DFT results

Task: estimate the DFT (r2SCAN) result for As2TeSe2 (space group C2, no. 5).
Answer: mean atomic volume 30.6 Å³ per atom

Q: What does r2SCAN+rVV10 give for PdAg2Br6 (space group P-31m, no. 162)?
A: The formation energy is -0.35 eV per atom.

Task: estimate the HSE06+D3 result for GaLiBr4 (space group P21/c, no. 14).
Answer: magnetic moment per atom 0.00 Bohr magnetons per atom

Task: estimate the hybrid DFT (HSE06) result for HgCuTlTeSe (space group Pnma, no. 62).
Answer: calculated E_g (direct) 0.59 eV

Task: estimate the DFT (r2SCAN) result for Sn2LaLi (space group Cmcm, no. 63).
Answer: density ρ 6.28 g cm⁻³, formation energy ΔE_cp relative to the most competing phases -6 meV atom⁻¹, cohesive energy of the solid 3.72 eV per atom and total DOS at the Fermi energy 0.26 per eV per atom

Q: What does DFT (r2SCAN) give for Pt5ZrHf2Sc2 (space group Cmcm, no. 63)?
A: The mean atomic volume is 18.7 Å³ per atom.

Q: What does PBE force theorem, Monte Carlo give for Bi5Mn4Sr (space group P-6m2, no. 187) (transition: Curie)?
A: The T_C (magnetic force theorem) is 504 K.

Task: estimate the r2SCAN+rVV10 result for BiPdO2Br (space group I4mm).
Answer: formation energy -0.84 eV per atom

Q: What does r2SCAN+rVV10 give for BeZn2F6 (space group P-31m, no. 162)?
A: The B_0 is 138 GPa.

Task: estimate the DFT (r2SCAN) result for Gd2InGe2 (space group P4/mbm) (element: H).
Answer: average binding energy of inserted H -0.07 eV

Q: What does r2SCAN+rVV10 give for Rb4TiTe4 (space group I-42m)?
A: The mean atomic volume is 54.0 Å³ per atom.

Task: estimate the r2SCAN+U result for Fe3Nd4O12 (space group R-3, no. 148) (remark: 4f moments left out; the magnetic order is undecided).
Answer: magnetic moment per atom 0.63 Bohr magnetons per atom

Task: estimate the DFT (r2SCAN) result for Eu2SrCl6 (space group P-62m, no. 189).
Answer: formation energy -2.77 eV per atom

Task: estimate the DFT (r2SCAN) result for Al2Co2Na2O7 (space group P-31m, no. 162).
Answer: formation energy -2.17 eV per atom

Q: What does r2SCAN+rVV10 give for TiRbCl3 (space group P63/mmc, no. 194)?
A: The density ρ is 3.13 g cm⁻³, the formation energy ΔE_cp relative to the most competing phases is -36 meV atom⁻¹ and the cohesive energy of the solid is 4.03 eV per atom.

Task: estimate the r2SCAN+U+rVV10 result for CrBa3O5 (space group I4/mcm, no. 140).
Answer: density ρ 5.91 g cm⁻³

Q: What does DFT (r2SCAN) give for HgNb2Ti4Sb (space group Pmmm, no. 47)?
A: The calculated energy band gap is 0.00 eV.

Task: estimate the DFT (r2SCAN) result for ordered Ta3Sn0.5Ge0.5 (space group Pm-3, no. 200) (no spin).
Answer: density ρ 14.88 g cm⁻³, cohesive energy of the solid 6.98 eV per atom and total DOS at the Fermi energy 1.23 per eV per atom

Q: What does HSEsol give for CdSi2S5 (space group C2, no. 5)?
A: The magnetic moment per atom is 0.00 Bohr magnetons per atom.

Q: What does DFT (r2SCAN) give for Ni3O5B (space group P2/m, no. 10)?
A: The formation energy is -1.58 eV per atom.

Q: What does DFT (r2SCAN) give for Mn3Si (space group P63/mmc, no. 194)?
A: The density ρ is 6.36 g cm⁻³, the cohesive energy of the solid is 3.80 eV per atom and the total DOS at the Fermi energy is 0.50 per eV per atom.
Measurements on Mn3Si (cubic, Fm-3m) find a density of 6.6 g/cm³.

Q: What does hybrid DFT (HSE06) give for K3ReO2C4N4 (space group P-1, no. 2)?
A: The calculated E_g (direct) is 3.93 eV.

Q: What does DFT (r2SCAN) give for Cu3CsSe2 (space group P-3m1, no. 164)?
A: The mean atomic volume is 29.7 Å³ per atom.

Q: What does r2SCANh give for Sr2PbTiO6 (space group I4/m)?
A: The calculated energy band gap is 3.12 eV.

Q: What does hybrid DFT (HSE06) give for ordered Rb0.5Na0.5VO3 (space group C2/c, no. 15)?
A: The calculated energy band gap is 4.86 eV.

Task: estimate the DFT (PBE) result for V2NdBaO6 (space group Fm-3m, no. 225) (no spin) (remark: 4f levels left out).
Answer: calculated energy band gap 0.00 eV

Task: estimate the r2SCAN+rVV10 result for Nb3Cs2O5Cl7 (space group C2/c, no. 15).
Answer: shear modulus of elasticity 19 GPa and Young modulus 47 GPa

Task: estimate the r2SCAN+U result for Fe2K2O5 (space group C2/m, no. 12).
Answer: density ρ 3.58 g cm⁻³ and formation energy ΔE_cp relative to the most competing phases 107 meV atom⁻¹

Task: estimate the hybrid DFT (HSE06) result for tetragonal PbTiO3 (space group P4mm).
Answer: calculated E_g (direct) 3.57 eV

Q: What does r2SCAN+U give for double perovskite ReMn2CoO6?
A: The formation energy is -1.77 eV per atom.

Task: estimate the DFT (r2SCAN) result for layered perovskite Nb2Sr2O7 (space group Cmc21, no. 36).
Answer: calculated E_g (direct) 3.39 eV
As measured, it has a band gap of 4.1 eV ((110) layered perovskite).

Task: estimate the r2SCAN with spin-orbit coupling result for BiCaCs (space group P4/nmm, no. 129).
Answer: electronic band gap (r2SCAN meta-GGA, SOC included) 1.17 eV